Calculated properties

1. MgB9N (space group #166): the study of doping limits (r²SCAN, against HSE06's band edges) n-type doping limit below the conduction-band bottom 0.04 eV, p-type doping limit above the valence-band top -0.57 eV
2. trirutile LiNbWO6: the study of doping limits (r²SCAN, against HSE06's band edges) n-type doping limit below the conduction-band bottom 0.91 eV
3. YAlO3 perovskite: the study of doping limits (r²SCAN, against HSE06's band edges) n-type doping limit below the conduction-band bottom 1.705 eV, p-type doping limit above the valence-band top 0.87 eV
4. BeAl2Te4 (space group #82): the study of doping limits (r²SCAN, against HSE06's band edges) n-type doping limit below the conduction-band bottom 0.71 eV, p-type doping limit above the valence-band top 0.58 eV
5. In12Ga4Ir2O15 (space group #34): the study of doping limits (r²SCAN, against HSE06's band edges) n-type doping limit below the conduction-band bottom 0.27 eV, p-type doping limit above the valence-band top 0.87 eV
6. SrAg2GeSe4 (space group #82): the study of doping limits (r²SCAN, against HSE06's band edges) n-type doping limit below the conduction-band bottom 0.96 eV
7. Li2Ti6O13 (space group #12): the study of doping limits (r²SCAN, against HSE06's band edges) n-type doping limit below the conduction-band bottom 0.28 eV, p-type doping limit above the valence-band top 2.21 eV
8. ZnIn2SeS3 (space group P2/m): the study of doping limits (r²SCAN+rVV10, against HSE06's band edges) n-type doping limit below the conduction-band bottom 0.00 eV, p-type doping limit above the valence-band top 1.10 eV, higher doping limit 1.10 eV
9. BeCdSn2P4 (space group #82): the study of doping limits (r²SCAN, against HSE06's band edges) n-type doping limit below the conduction-band bottom 0.15 eV, p-type doping limit above the valence-band top 0.22 eV, lower doping limit 0.15 eV
10. Na3AlP2 (space group Ibam): the study of doping limits (r²SCAN+rVV10, against HSE06's band edges) n-type doping limit below the conduction-band bottom -0.05 eV, p-type doping limit above the valence-band top 0.37 eV, lower doping limit -0.05 eV
11. Cu2ZnGeSeS3 (space group Cm): the study of doping limits (r²SCAN, against HSE06's band edges) n-type doping limit below the conduction-band bottom 0.74 eV, p-type doping limit above the valence-band top 0.13 eV
12. Sc2O2(TeO3) (space group #14): the study of doping limits (r²SCAN, against HSE06's band edges) n-type doping limit below the conduction-band bottom 1.32 eV, p-type doping limit above the valence-band top 2.17 eV
13. ZnAl10O16 (space group #160): the study of doping limits (r²SCAN, against HSE06's band edges) n-type doping limit below the conduction-band bottom 2.75 eV, p-type doping limit above the valence-band top 2.51 eV
14. Ga2Te2S (space group #44): the study of doping limits (r²SCAN+rVV10, against HSE06's band edges) n-type doping limit below the conduction-band bottom 0.209 eV, p-type doping limit above the valence-band top 0.40 eV
15. AgZnInTe3 (space group #8): the study of doping limits (r²SCAN, against HSE06's band edges) n-type doping limit below the conduction-band bottom 0.17 eV, p-type doping limit above the valence-band top -0.07 eV, lower doping limit -0.07 eV
16. Sr2CdAs2 (space group #36): the study of doping limits (r²SCAN, against HSE06's band edges) n-type doping limit below the conduction-band bottom -0.30 eV, p-type doping limit above the valence-band top -0.10 eV
17. NdSmS3 (space group #62): the study of doping limits (r²SCAN, against HSE06's band edges) n-type doping limit below the conduction-band bottom -1.46 eV, p-type doping limit above the valence-band top 0.15 eV
18. PrAgOSe (space group P4/nmm): the study of doping limits (r²SCAN, against HSE06's band edges) n-type doping limit below the conduction-band bottom 1.08 eV, p-type doping limit above the valence-band top -0.44 eV
19. NaP (space group P212121): the study of doping limits (r²SCAN+rVV10, against HSE06's band edges) n-type doping limit below the conduction-band bottom 0.169 eV, p-type doping limit above the valence-band top -0.49 eV
20. Dy2Zr2O7 pyrochlore: the study of doping limits (r²SCAN, against HSE06's band edges) n-type doping limit below the conduction-band bottom 0.68 eV
21. MgZn3O4 (space group #8): the study of doping limits (r²SCAN, against HSE06's band edges) n-type doping limit below the conduction-band bottom -1.53 eV, p-type doping limit above the valence-band top 0.25 eV
22. Na8ZrO6 (space group #148): the study of doping limits (r²SCAN, against HSE06's band edges) n-type doping limit below the conduction-band bottom 0.82 eV, p-type doping limit above the valence-band top 0.45 eV
23. Hg2CdS3 (space group #9): the study of doping limits (r²SCAN+rVV10, against HSE06's band edges) n-type doping limit below the conduction-band bottom -0.71 eV, p-type doping limit above the valence-band top 0.17 eV, lower doping limit -0.71 eV
24. BaCu2SnS4 (space group #152): the study of doping limits (r²SCAN, against HSE06's band edges) n-type doping limit below the conduction-band bottom 0.32 eV, p-type doping limit above the valence-band top -0.07 eV
25. Cu2MgSiTeSe3 (space group Cm): the study of doping limits (r²SCAN+rVV10, against HSE06's band edges) n-type doping limit below the conduction-band bottom 1.33 eV, p-type doping limit above the valence-band top -0.19 eV
26. Al2SnTe (space group #122): the study of doping limits (r²SCAN+rVV10, against HSE06's band edges) n-type doping limit below the conduction-band bottom 0.40 eV, p-type doping limit above the valence-band top 0.27 eV
27. chalcopyrite CuGaTe2 (space group #122): the study of doping limits (r²SCAN+rVV10, against HSE06's band edges) n-type doping limit below the conduction-band bottom 0.76 eV, p-type doping limit above the valence-band top -0.41 eV, higher doping limit 0.76 eV
28. Ag2HgGeSe4 (space group #121): the study of doping limits (r²SCAN, against HSE06's band edges) n-type doping limit below the conduction-band bottom -0.30 eV, p-type doping limit above the valence-band top 0.22 eV
29. CdGaSbTe (space group R3m): the study of doping limits (r²SCAN+rVV10, against HSE06's band edges) n-type doping limit below the conduction-band bottom -0.37 eV, p-type doping limit above the valence-band top -0.05 eV, lower doping limit -0.37 eV
30. Hf(CN2)2 (space group #60): the study of doping limits (r²SCAN+rVV10, against HSE06's band edges) n-type doping limit below the conduction-band bottom 0.51 eV, p-type doping limit above the valence-band top 1.18 eV
31. ScRhTe (space group #216): the study of doping limits (r²SCAN, against HSE06's band edges) n-type doping limit below the conduction-band bottom 0.13 eV, p-type doping limit above the valence-band top -0.85 eV
32. rock salt PbSe (space group #225): the study of doping limits (r²SCAN, against HSE06's band edges) n-type doping limit below the conduction-band bottom -0.25 eV, p-type doping limit above the valence-band top -0.57 eV